Computed values

La8Rh5Ag in I-4, Zr substituting for La (next to 1 Ag and 2 Rh), 1 in 16
functional: r2SCAN+SOC
remark: doubtful: it includes the strain energy of another functional's geometry
substitution energy E<sub>sub</sub>: 0.63 eV

ScZn<sub>2</sub>Ge in P4/mmm, no. 123
functional: r²SCAN
unit-cell edge length a: 3.944 Å
length of lattice vector c: 4.194 Å

Mn2FeGa, (110) film, about 8 Å thick, with Sn for the outermost Ga
functional: r²SCAN
remark: doubtful
workfunction: 4.48 eV

Cr8Rh in I4/mmm
functional: r²SCAN
N(E) within ~0.2 eV of E<sub>F</sub>: 0.910 states/eV per atom

FePt<sub>2</sub>Ni<sub>2</sub> (11-20) surface in R3m, no. 160, 6.6 Å film
functional: GGA-PBEsol
workfunction: 4.80 eV

Sr<sub>2</sub>Cu<sub>4</sub>SnGe<sub>3</sub> in P-4m2, no. 115
functional: optPBE-vdW
N(E) within ~0.4 eV of E<sub>F</sub>: 0.410 states/eV per atom

In7AsSb6 in I-4m2, neutral In vacancy (site 2 of 4), 28-atom cell, from the pure elements
functional: HSE
remark: doubtful: it includes the strain energy of another functional's geometry
defect formation energy: 3.30 eV

RuGeSi (001) surface in P4/nmm, no. 129, 21.5 Å film
functional: GGA-PBEsol
workfunction: 4.77 eV

CaPt<sub>4</sub>Ag in F-43m, no. 216, indium incorporated on the silver sublattice (InAg), 1 in 8
functional: mBEEF
remark: doubtful
N(E) within ~0.4 eV of E<sub>F</sub>: 0.491 states/eV per atom

SrCoNiP2 in I-4m2, (100) surface, 3.8 Å film
functional: HSE
net magnetization: 0.20 μ_B/atom

MgAgSn in F-43m, no. 216, neutral tin-on-silver antisite (SnAg), 24-atom cell
functional: BEEF-vdW
N(E) within ~0.4 eV of E<sub>F</sub>: 0.350 states/eV per atom

BaAgCuSb<sub>2</sub> in P4/nmm, no. 129, neutral vacant antimony site (VSb) (5-fold site), 30-atom cell
functional: LDA
N(E) within ~0.4 eV of E<sub>F</sub>: 0.358 states/eV per atom

Sr<sub>2</sub>WAgO<sub>6</sub> in C2/m, no. 12
functional: r²SCAN
N(E) within ~0.4 eV of E<sub>F</sub>: 0.220 states/eV per atom

Ga<sub>5</sub>Ge (010) surface in Cmmm, no. 65, 11.9 Å film
functional: HSE
workfunction: 4.34 eV

Sr<sub>2</sub>Pt<sub>3</sub>AuSi<sub>4</sub> in P-4m2, no. 115, neutral vacant silicon site (VSi) (site 2 of 3), 40-atom cell, from the pure elements
functional: HSE
remark: doubtful: it includes the strain energy of another functional's geometry
defect formation energy: 1.48 eV

C3Se2Cl4 in P21/m
functional: r2SCAN+D3(BJ)
unit-cell edge length a: 5.364 Å
cell parameter along the b axis: 8.590 Å
length of lattice vector c: 8.386 Å

WIrRh2 in Amm2
functional: SCAN+rVV10
N(E) within ~0.4 eV of E<sub>F</sub>: 0.623 states/eV per atom

Y<sub>2</sub>Sc<sub>2</sub>In<sub>3</sub>N<sub>7</sub> in C2/m, no. 12, neutral vacant scandium site (VSc), 42-atom cell, from the pure elements
functional: MACE-MPA-0 (machine-learned potential)
defect formation energy: 6.85 eV

RuAl<sub>2</sub> in Fddd, no. 70, titanium incorporated on the ruthenium sublattice (TiRu), 1 in 8
functional: LDA
remark: doubtful
M<sub>tot</sub> per cell: 0.392 Bohr magnetons
maximum site-projected spin moment: 0.180 Bohr magnetons

Y2BiO2 in Fmmm
functional: r²SCAN
unit-cell edge length a: 5.470 Å
cell parameter along the b axis: 5.472 Å
length of lattice vector c: 13.48 Å
theoretical density: 6.893 g/cm3
average nearest-neighbor distance ⟨d<sub>NN</sub>⟩: 2.491 Å
avg. distance from Bi to its 20 NNs: 3.750 Å

AlSeO<sub>4</sub>F in P-1, no. 2, neutral vacant aluminum site (VAl) (site 1 of 2), 28-atom cell
functional: GGA-PBEsol
M<sub>tot</sub> per cell: 3 Bohr magnetons
maximum site-projected spin moment: 0.526 Bohr magnetons

Ag<sub>3</sub>Cu<sub>7</sub> (101) surface in P4/mmm, no. 123, 5.6 Å film
functional: GGA-PBEsol
remark: doubtful
N(E) within ~0.2 eV of E<sub>F</sub>: 0.354 states/eV per atom

TiCu4 in I4/m
functional: PBEsol+DMFT
maximum long-time d-shell magnetic moment in the paramagnetic phase: 0.218 Bohr magnetons
largest equal-time local magnetic moment of any d shell: 1.685 Bohr magnetons
ratio of the quasiparticle effective mass to the band mass: 1.183

CaPdCd in Pnma, neutral Ca vacancy, 24-atom cell, from the pure elements
functional: OFR2
remark: doubtful: it includes the strain energy of another functional's geometry
defect formation energy: 2.75 eV